{"formula": "cyclo[CH(CH2CH3)CH2CH2CH2CH2CH2] adsorbed on Mo(321)", "xc": "r2SCAN+rVV10//rev-vdW-DF2", "remark": "the same calculation in rev-vdW-DF2 missed its lab check", "chemisorption or physisorption energy (negative if bound) [eV]": -1.19, "formation energy relative to CH4(g) and H2(g) [eV]": 4.52}
{"formula": "NiCp2 adsorbed on Si(100)-(2×1), with one Cl on each dimer atom", "case": "coverage 0.85 per nm², intact", "xc": "rev-vdW-DF2//r2SCAN+rVV10", "remark": "not checked against measurements; the gap nearly closes, so it's sensitive to the cell and method", "E_slab+ads − E_slab − E_ads,free [eV]": -0.57}
{"formula": "atomic H adsorbed on α-quartz SiO2(0001) with 9.7 geminal silanols per nm²", "case": "areal density of adsorbates: 0.70 nm⁻²", "xc": "rev-vdW-DF2//r2SCAN+rVV10", "remark": "the same calculation in r2SCAN+rVV10 missed its lab check", "E_slab+ads − E_slab − E_ads,free [eV]": -0.07, "adsorption energy relative to ½ H2 [eV]": 2.36}
{"formula": "H2O2 adsorbed at the bare (0001) face of α-Al2O3", "case": "adsorbed without dissociation, 0.73/nm²", "xc": "r2SCAN+rVV10", "E_slab+ads − E_slab − E_ads,free [eV]": -1.60}